- C14H20N2O3 (space group C2): HSE06 theoretical band gap 4.85 eV
- CaIrSi3 (space group I4mm): r2SCAN plasma frequency 4.39 eV, rms Fermi velocity 5.90 ×10⁵ m/s, resistivity times mean free path 15.8 ×10⁻¹⁶ Ω m², lowest plasma frequency 4.14 eV, highest plasma frequency 4.86 eV, resistivity times mean free path along best axis 13.1 ×10⁻¹⁶ Ω m²
- Rb8I3BrCl4 (space group R-3m): r2SCAN+rVV10 electrons per atom (filled shells, Rb 4p) 6.0, band centre from the valence band top (filled shells, Rb 4p) -9.32 eV, electrons per atom (filled shells, I 5p) 5.7, band centre from the valence band top (filled shells, I 5p) -0.42 eV, electrons per atom (filled shells, Br 4p) 5.8, band centre from the valence band top (filled shells, Br 4p) -0.78 eV
- NbMnRh₆ (space group P4/mmm): r2SCAN mean Bader charge (Nb) 1.52 e, mean Bader charge (Mn) 0.91 e, mean Bader charge (Rh) -0.41 e
- SrTaNbIr₂ (space group I4̄m2): r2SCAN wavelength (dip in reflectance) 550 nm, reflectance (dip in reflectance) 41 %
- Ag₂MnF₆ (space group P3̄): r2SCAN+U site moments (Mn) 2.59 μB
- LaZn2 (space group P63/mmc): r2SCAN permittivity at 633 nm (ε1) -13, permittivity at 633 nm (ε2) 33
- SrMn₂P₂ (space group I4/mmm): r2SCAN with spin–orbit coupling magnetic anisotropy constant 0.43 MJ/m³, magnetic anisotropy energy 0.13 meV per magnetic atom
- Ca₂Pd₃Ga₄ (space group Fmmm): r2SCAN mean Bader basin volume (Ca) 13.9 Å³, mean Bader basin volume (Pd) 20.2 Å³, mean Bader basin volume (Ga) 20.5 Å³
- EuYPb₆ (space group P4/mmm): r2SCAN plasma frequency 5.46 eV, rms Fermi velocity 7.39 ×10⁵ m/s, resistivity times mean free path 13.4 ×10⁻¹⁶ Ω m², lowest plasma frequency 5.34 eV, highest plasma frequency 5.68 eV, resistivity times mean free path along best axis 12.5 ×10⁻¹⁶ Ω m²
- BaLa₂VN₄ (space group Cmcm): r2SCAN nearest neighbours (V–N) 1.77 Å, nearest neighbours (La–N) 2.50 Å, nearest neighbours (Ba–N) 3.01 Å
- KNa2TiF6 (space group P1): r2SCAN+U net magnetic moment 0.10 μB/atom
- TlNpBr₆ (space group C2/m): r2SCAN+rVV10 hole mass (along b) 2.1 m_e, hole mass (along a) 11 m_e
- Ag3F4 (space group I-42d): r2SCAN theoretical band gap 0.36 eV
- Rh₅Pt (space group P4/mmm): r2SCAN interband ε2 (0.5 eV) 125, interband ε2 (0.75 eV) 73, interband ε2 (1 eV) 60, interband ε2 (1.25 eV) 51, interband ε2 (1.5 eV) 43, interband ε2 (2 eV) 29
- SrNiIrZn (space group R3m): r2SCAN bulk modulus 84 GPa
- Na₃B₆O₁₀Cl (space group P2₁2₁2₁): HSE06 theoretical least direct gap 6.77 eV, theoretical band gap with spin-orbit coupling 6.77 eV
- Ba₂P₆O₁₇ (space group P2₁/c): r2SCAN mean Bader basin volume (Ba) 26.6 Å³, mean Bader basin volume (P) 2.9 Å³, mean Bader basin volume (O) 18.1 Å³
- spinel CdIn₂Se₄ (space group Fd3̄m): r2SCAN+rVV10 field gradient's asymmetry (Se) 0.00
- Y₄Sc₂C₃S₃ (space group C2/c): r2SCAN distance to the next valence band 0.00 eV
- Sr₂Pd₃CuAs₄ (space group P4̄m2): r2SCAN absorption of a small sphere in water (400 to 700 nm) 30 μm²/μm³, absorption of a small sphere in water (700 to 1350 nm) 5.7 μm²/μm³
- FeAuSb₆ (space group C2/m): r2SCAN+rVV10 theoretical band gap 0.00 eV
- Y₂CrIr₃ (space group R3̄m): r2SCAN volume 17.7 Å³/atom
- SrAgBi₂ (space group P4/nmm): r2SCAN+rVV10 daylight through a 10 nm film 69 %, width of hyperbolic range 0.00 eV, mean interband ε2 from 800 to 2500 nm 31
- Ba₃Pu₄O₁₂ (space group C2/m): r2SCAN+U net magnetic moment 0.00 μB/atom
- YAl3Cl12 (space group P3112): r2SCAN+rVV10 electron mass (along c) 44 m_e
- PmH₂Br (space group P3̄m1): r2SCAN+rVV10 distance to the next valence band 1.55 eV
- Tl₃Th₂PuTe₆ (space group C2/m): r2SCAN+rVV10 volume 35.5 Å³/atom
- CoMnB₂O₅ (space group P1̄): r2SCAN+U nearest neighbours (B–O) 1.35 Å, nearest neighbours (Co–O) 2.05 Å, nearest neighbours (Mn–O) 2.06 Å
- Fe₅Pt (space group Cmmm): r2SCAN elastic constant (C11) 246 GPa, elastic constant (C12) 160 GPa, elastic constant (C13) 180 GPa, elastic constant (C22) 310 GPa, elastic constant (C23) 97.5 GPa, elastic constant (C33) 295 GPa
- Hf₅ZrZn₄ (space group P4/mmm): r2SCAN mean interband ε2 from 800 to 2500 nm 35
- Pt₅Cu₂In (space group Pbam): r2SCAN absorption of a small sphere in water (400 to 700 nm) 16 μm²/μm³, absorption of a small sphere in water (700 to 1350 nm) 3.4 μm²/μm³